DFT results

Within HSE06+D3, Bi3SbSe2Te4 in Pm (+2% biaxial strain in the (010) plane) is found to have a theoretical VBM–CBM gap of 0.71 eV.
Within r2SCAN+D3(BJ), CuCoCl3 in Cmc21 is found to have a calculated density of 3.628 g/cm3, a mean NN distance of 2.259 Å, a lattice parameter along the a axis of 3.583 Å, a length of lattice vector b of 19.57 Å, a lattice parameter c of 5.975 Å and a mean distance between the copper site and the 5 closest atoms of 2.467 Å.
CsRbCu₆Se₄ in Cm, #8 was studied in r2SCAN, where its mean atomic volume equals 21.2 Å³ per atom.
Within r2SCAN, Nb₂CoAl₃ in R3̄m, #166 is found to have a mean atomic volume of 14.7 Å³ per atom.
Within EV93, PbZrO3 in Amm2 (+1.5% shear strain between [100] and [010]) is found to have a directionally averaged hole effective mass (harmonic mean) of 0.655 m_0.
Mn2Co3Ga in P-3m1 was studied in r2SCAN, where its total magnetic moment per atom equals 1.36 μ_B/atom.
Hf2PtS2Se4 in Cm was studied in r2SCAN+D3(BJ), where its lattice parameter along the a axis equals 13.80 Å, its length of lattice vector b equals 3.679 Å, its lattice parameter c equals 8.615 Å, its calculated density equals 7.412 g/cm3, its mean NN distance equals 2.513 Å and its interaxial angle β in the conventional cell equals 107.3 °.
InB₄N₂As₃ in R3m, #160 was studied in optB88-vdW, where its average DOS within approximately ±0.2 eV of the Fermi level equals 0.128 states/eV per atom.
Cd4HgS2Te3 in Cm was studied in LAK (remark: doubtful: it includes the strain energy of another functional's geometry), where its formation energy equals -0.56 eV/atom.
Ni3P-type Ta₃Ge (+1.5% (001) biaxial strain) was studied in r2SCAN, where its strain component in the direction normal to (001) equals -1.002 %.
ScNi₄Cu in F4̄3m, #216 was studied in SevenNet-l3i5 (machine-learned potential), where its mean atomic volume equals 12.6 Å³ per atom.
Within MS2, Zr₂AuIn₃ in R3̄m, #166 (remark: doubtful) is found to have a n(589 nm) of 3.411.